Calculated properties

Q: What does LDA give for a substitutional Nb impurity at the Ti site (Nb_Ti) (15-fold site) in D88 Ti5Si3 (10% Nb doping)?
A: The electronic density of states near the Fermi level (within about 0.4 eV) is 0.786 states/eV per atom.

Q: What does r²SCAN give for a neutral Bi-on-Ca antisite in CaPd3Bi (Imma) (30-atom cell)?
A: The mean outward NN displacement Δr around the defect is -0.073 angstrom and the maximum change in position of a host atom is 0.277 angstrom.

Q: What does HSE06 give for a substitutional P impurity at the Se site (P_Se) (site 1 of 4) in trigonal Cd3 S4 Se4 Zn5 (P3m1) (1/12 substitution)?
A: The calculated maximum gap around the Fermi energy is 1.626 eV and the calculated energy separation between the highest filled and lowest empty states is 0.000 eV.

Task: estimate the r²SCAN result for a substitutional Fe impurity at the Co site (Fe_Co) (next to 4 Co and 8 Pt) in tetragonal intermetallic Co5Pt3Pd2 (P4/mmm) (4% Fe doping).
Answer: electronic density of states near the Fermi level (within about 0.4 eV) 0.845 states/eV per atom, spin polarisation in the vicinity of the Fermi level -65.51 %, M_tot per cell 61.3 μB and largest on-site spin moment 3.285 μB